DFT results

[HSE06] Na2ZrS3 [C2/m, no. 12]: computed bandgap energy = 2.7 eV
[HSE06] Sr3Ga4O9 [Cmm2]: computed bandgap energy = 4.2 eV